PBEsol predicts that Zr3MnPd4 (space group P4/mmm) has a crystal density of 9.502 g/cm³, an average nearest-neighbor distance ⟨dNN⟩ of 2.763 Å, a length of lattice vector a of 3.330 Å, a cell parameter along the c axis of 11.89 Å and a mean first-shell distance at the Zr site of 2.923 Å.